| compound | symmetry | system | method | remark | result |
|---|---|---|---|---|---|
| a-InGaZnO<sub>4</sub> surface at a coverage of 6.9 OH/nm² | - | band of the antisymmetric Si-O stretch of O bonded to Ga and Si (mixed with the Ga-O stretch of O bonded to Ga and Si; one mode per cell) at the reacting site after the step O-H* + O-SiH2(NEt2)* → (O)2SiH2* + HNEt2 (earlier: SiH2(NEt2)2 binds at O-H and loses NEt2 as HNEt2), supercell cross-section 1.2 nm² | r2SCAN+rVV10 | not checked against measurements; one small patch, and a learned potential made the glass; the product may have lower forms | IR intensity per cell with the field normal to the surface 0.3 km/mol |
| AlN(10-10), with one OH on each top Al and one H on each top N | - | band of the bend of NH bonded to three Al (the higher in wavenumber of 2 such; one mode per cell) at the reacting site after the step O-H* + HfCl4 → O-HfCl3* + HCl, 0.9 nm² cell | HSE06-D3(BJ) | the product may have lower forms | harmonic frequency ω 1033 cm^-1 |
| wurtzite GaN with Be on 16.7% of the cation sites and Hf on 16.7% of the cation sites | - | stress-free, one quasi-random Ga32Be8Hf8N48 cell | r²SCAN | not checked against measurements | square of the thickness-mode electromechanical coupling factor k<sub>t</sub> 8.2 % |
| interstitial H in the SiO<sub>2</sub>/Si(111) interface region | - | host a-SiO<sub>2</sub>, depth from interface 1: 0.1 Å, bonded neighbors: 2 Si at q = +1, 1 Si at q = -1 | HISS | one site in one model; a metastable level in HSE06; the same calculation in HSE06 missed its lab check | +1/0 trap level above the silicon valence band edge 0.88 eV |
| F<sub>2</sub>/chlorinated rutile-TiO<sub>2</sub>(110) (Cl_t 2.6 nm⁻², Cl_br 2.6 nm⁻²) | - | coverage 0.87 per nm², reacted: split into 2 × F (on Ti), 1 F-F bond opened | rev-vdW-DF2//r2SCAN+rVV10 | not checked against measurements; depends on the slab's thickness; other products may be lower | reactive adsorption energy relative to the gas-phase molecule (negative = exothermic) -5.14 eV |
| x = 1.5 composition of a-SiOₓ modeled by Si<sub>44</sub>O<sub>66</sub> | - | reaction Si-O + HCl → Si-Cl + H-O of one molecule with one Si-O bond, at one Si–O bond (1.66 Å) chosen for its low-lying transition state, where the attacked Si has 2 O and 2 Si neighbors and the leaving O has 2 Si neighbors and a bond angle of 145° | PBE0-D3(BJ) on r2SCAN+rVV10 geometries | the glass is a bond-switching model | calculated HOMO–LUMO gap at Γ of the initial molecule-free cell 4.58 eV; calculated E<sub>g</sub> (supercell, Γ, pre-reaction complex) 4.62 eV; calculated zone-center band gap of the transition-state supercell 4.41 eV; calculated Γ-point electronic gap of the cell in the reaction's final state 4.68 eV |
| reaction Mo(NH2)Cp2* + H* → Mo(NH2)(Cp)* + CpH* on Mo/N-terminated β-Mo2N(001) | - | - | harmonic transition-state theory on optB88-vdW//rev-vdW-DF2 | the same calculation in rev-vdW-DF2 missed its lab check on barriers; only an estimate, as no saddle converged | log10(k<sub>rev</sub>/s⁻¹) at 300 °C, per site at unit coverages -9.4 |
| H-covered AlN(0001)-2×2 with N adatoms | - | neutral Sb atom on N's site, slab area 1.00 nm² per cell | r2SCAN+rVV10 | includes a rearrangement of the surface | change in the cell's outward dipole (with Sb in an adatom's place, from the slab with Sb in the sixth atomic layer) -0.35 e Å; change in the cell's outward dipole (with Sb in the second atomic layer, from the slab with Sb in the sixth atomic layer) -0.55 e Å; change in the cell's outward dipole (with Sb in the fourth atomic layer, from the slab with Sb in the sixth atomic layer) -0.02 e Å |
| (2×1) reconstruction of clean Si(001) | - | gain peak (mostly the antisymmetric C-H stretch of CH3 bonded to Ge) in the infrared difference spectrum (after less before, reacting groups only, field normal to the surface, 20 cm-1 line width) of the step GeH3CH3(g) → GeH2CH3* + H* (at the two atoms of one dimer (bare Si and bare Si)), supercell cross-section 2.4 nm² | r2SCAN+rVV10 | the product may have lower forms | harmonic frequency ω 3119 cm^-1 |
| antiferroelectric lead zirconium oxide | - | Zn-for-Pb substitution, Wyckoff site 4g, coordinated by 4 O atoms, average bond length 2.50 Å | r²SCAN | this charge state isn't settled | minimum Zn–O interatomic distance in charge state +1 2.04 Å; magnitude of the Zn displacement from its lattice site for defect charge +1 0.58 Å; minimum Zn–O interatomic distance in charge state 0 2.05 Å; magnitude of the Zn displacement from its lattice site for defect charge 0 0.56 Å; minimum Zn–O interatomic distance in charge state -2 2.83 Å; magnitude of the Zn displacement from its lattice site for defect charge -2 0.36 Å |
| CH2OH adsorbed on Rh(211) precovered with 1.7 (Cp) per nm² | - | 1.78 nm² cell | r2SCAN+rVV10//rev-vdW-DF2 | the same calculation in rev-vdW-DF2 missed its lab check on clean surfaces; the search may have missed a lower arrangement of the layer; the slab's lower magnetic state isn't used | ΔE<sub>form</sub> with CH<sub>4</sub>, H<sub>2</sub>O and H<sub>2</sub> gases as the energy reference 0.64 eV |
| clean palladium (111) surface | - | ordered monolayer of the phosphonic acid C18H39O3P (R-PO(OH)2 → RPO3H* + ½ H2, R = octadecyl), 3.81 molecules/nm², 1 per cell | r2SCAN+rVV10 on rev-vdW-DF2 geometries | not checked against measurements; r2SCAN+rVV10's magnetism here may be an artefact | energy of reaction per attached molecule starting from the unfunctionalised substrate and the gas (negative if downhill) -2.74 eV; work function of the bare surface 5.33 eV |
| (101)-oriented α-cristobalite SiO<sub>2</sub> with a single-silanol surface concentration of 4.9 × 10¹⁴ cm⁻² | - | C atom (in C7H17HfN2O2; bonded to 2 H, N and C; one of 2 alike) of the adsorbed product of the step O-Hf(NEtMe)3* + HCOOH → O-Hf(NEtMe)2(O2CH)* + HNEtMe (earlier: Hf(NEtMe)4 binds at O-H and loses NEtMe as HNEtMe), coverage 0.61 × 10¹⁴ cm⁻² | r2SCAN ΔSCF on r2SCAN+rVV10 geometries | its lab check passed, but had no case like this; the product may have lower forms | C 1s BE (vs. E<sub>vac</sub> of the adsorbate-free surface, one-point calibration to experiment) 290.85 eV |
| polar orthorhombic (Pca21) Hf0.5Zr0.5O2 with Al on 6.25% of the cation sites and Cl on 3.12% of the anion sites | - | stress-free, one quasi-random Hf15Zr15Al2O62Cl2 cell | HSE | - | mean static k value at fixed strain 24.2; low-frequency dielectric constant along [100], the long axis, at constant strain 18.8; κ along b (static, fixed strain) 25.8; polar-axis (c) static dielectric constant, strain-clamped 27.9 |
| Mo (molybdenum) | No. 229 | B-N interstitial pair, 108-site supercell, pair separation 3.66 Å, 1 common host neighbor, B coordinated by 6 Mo and N by 6 Mo | r²SCAN | - | V<sub>rel</sub>(pair) − ΣV_rel(isolated defects) -0.3 Å3; max. displacement of a matrix atom 0.45 Å; partial charge on boron from Bader analysis -1.00 e; closest B-Mo contact 1.98 Å; partial charge on nitrogen from Bader analysis -1.52 e; closest N-Mo contact 1.95 Å |
| bare Al(111) | - | band of the torsion of CH3 bonded to N (one mode per cell) at the reacting site after the step SiMe3(NMe2) → SiMe3* + NMe2*, 1.1 nm² cell | rev-vdW-DF2 | not checked against measurements; the product may have lower forms | IR intensity per cell with the field normal to the surface 0.7 km/mol |